Simulation summary

* 4H-SiC (space group No. 186), Mg-P pair (Mg_Si–P_Si), 4H polytype, charge 0, spin 1/2, on the quasi-cubic site of Si and the quasi-cubic site of Si, about C1 symmetry, nucleus: C with 3 Si at 1.85 to 1.87 Å and 1 Mg at 2.19 Å, with the most spin: HSE06 ¹³C hyperfine tensor eigenvalue with the smallest absolute value -4.11 MHz, middle principal component of the carbon-13 HFC tensor (ordered by magnitude) -4.16 MHz, largest-magnitude principal component of the carbon-13 HFC tensor 153 MHz, core contribution to A_iso(¹³C) -60.2 MHz
* C (space group Fd-3m), Al on C's site next to B on C's site, charge -1, spin 1/2, about C3v symmetry, nucleus: C with 3 C at 1.50 to 1.51 Å and 1 Al at 1.78 Å, 2.98 Å from the atom with the most spin, mean of 3 alike: HSE06 ¹³C hyperfine tensor eigenvalue with the smallest absolute value 6.63 MHz, middle principal component of the carbon-13 HFC tensor (ordered by magnitude) 6.64 MHz, largest-magnitude principal component of the carbon-13 HFC tensor 15.9 MHz, core contribution to A_iso(¹³C) -2.66 MHz